Simulation summary

Compound, Symmetry, Method, Result
Lu2SnC, P63/mmc, r2SCAN meta-GGA, formation energy -0.7 eV atom⁻¹
ScHIBr, Cmc21, HSE06 with spin-orbit coupling, "CBM spin splitting (HSE06) 19 meV; HSE06 band gap including spin-orbit coupling 2.92 eV; VBM spin splitting (HSE06) 0.000 meV; α_R (VBM, HSE06) 0.00 eV Å; offset of the smallest direct gap above the band gap from the HSE06 hybrid functional with spin-orbit interaction 0.29 eV; valley splitting at the valence band maximum (HSE06) 0.000 meV"